Simulation summary

Formula, Symmetry, Case, Functional, Remark, Result
LiBaNbSe4, No. 82, -, PBE, -, formation energy -1.22 eV per atom
Nb3W3Re2C2, No. 99, no spin, r²SCAN, -, bulk modulus 300 GPa
KLiN, I4/mmm, no spin, r²SCAN+rVV10, -, volume 13.8 Å³ per atom
Bi2Sn3I6, No. 164, -, r²SCAN+rVV10, -, net magnetic moment 0.00 μB per atom
LaSbSiO6, P312, -, QSGW, -, least direct gap by QSGW 8.02 eV
KCr2OsO6, No. 20, -, r²SCAN, the magnetic order is undecided, largest atomic moment 2.37 μB; magnetisation 0.24 T; lead of parallel spins over the best other order -76 meV per magnetic atom
K2Cu(SO4)Cl2, Pnma, -, r²SCAN, -, net magnetic moment 0.00 μB per atom
Li2TiO3, No. 151, -, HSE06, -, bulk modulus in HSE06 147 GPa; shear modulus in HSE06 104 GPa; Young's modulus in HSE06 253 GPa